{"formula": "a Ga vacancy near the interface of Al2O3 on GaN(0001)", "case": "1.6 Å into the GaN from interface 2, the N face, (000-1), of GaN against Al2O3, at a site bonded to 4 N", "xc": "HISS", "remark": "one site in one model; a metastable level in HSE06; the same calculation in HSE06 missed its lab check", "Fermi level position above the GaN VBM where the stable charge state changes between 0 and -1 [eV]": 1.77}
{"formula": "Ga DB backed by three N atoms near the interface of SiO2 with the polar faces of GaN", "case": "0.7 Å into the GaN from interface 1, the Ga face, (0001), of GaN against SiO2", "xc": "hybrid DFT (HSE06)", "remark": "one site in one model; this method failed its lab check on Si and SiC", "Fermi level position above the GaN VBM where the stable charge state changes between +1 and 0 [eV]": 3.00}
{"formula": "N dangling bond with three Ga back bonds close to the interface of HfO2 on (0001) GaN", "case": "1.2 Å into the GaN from interface 2, the N face, (000-1), of GaN against HfO2", "xc": "DFT (r2SCAN)", "remark": "one site in one model; the same calculation in HSE06 failed its lab check on Si and SiC", "Fermi level position above the GaN VBM where the stable charge state changes between 0 and -1 [eV]": 0.21}
{"formula": "interstitial H near the interface of pseudomorphic Al0.25Ga0.75N on GaN(0001)", "case": "2.5 Å into the GaN from interface 2, the N face, (000-1), of GaN against Al0.25Ga0.75N, bonded to 1 N at charge +1, bonded to 3 Ga at charge -1", "xc": "TASK", "remark": "one site in one model; the same calculation in HSE06 missed its lab check", "Fermi level position above the GaN VBM where the stable charge state changes between +1 and -1 [eV]": 2.42}
{"formula": "V_N near the interfaces of Si3N4 on polar-terminated GaN", "case": "5.3 Å into the amorphous Si3N4 from interface 2, the N face, (000-1), of GaN against Si3N4, at a site bonded to 3 Si", "xc": "hybrid DFT (HSE06)", "remark": "one site in one model; the glass itself may hold the carrier; this method missed its lab check", "Fermi level position above the GaN VBM where the stable charge state changes between 0 and -1 [eV]": 2.61, "CTL (0/-1) depth below the GaN CBM [eV]": 0.60, "thermodynamic charge-state transition energy (0/-1) measured from the valence band top of amorphous Si3N4 [eV]": 2.17, "EC − Et (0/-1, a-Si3N4) [eV]": 2.28}
{"formula": "interstitial H atom near the interface of Al0.5Ga0.5N strained in-plane to GaN(0001)", "case": "2.4 Å into the Al0.5Ga0.5N from interface 1, the Ga face, (0001), of GaN against Al0.5Ga0.5N, bonded to 1 N at charge +1, bonded to 2 Al + 1 Ga at charge -1", "xc": "hybrid DFT (HSE06)", "remark": "one site in one model; one charge is only metastable; its depth differs with its charge; this method missed its lab check", "Fermi level position above the GaN VBM where the stable charge state changes between +1 and 0 [eV]": 3.66, "CTL (+1/0) depth below the GaN CBM [eV]": -0.45, "Fermi level position above the Al0.5Ga0.5N VBM where the stable charge state changes between +1 and 0 [eV]": 3.96, "CTL (+1/0) depth below the Al0.5Ga0.5N CBM [eV]": 0.18}